Q: What does mBEEF give for Nb2MnRu3 (P4/mmm, tetragonal) (remark: not the ground state)?
A: The net spin moment is 0.7 μB per atom.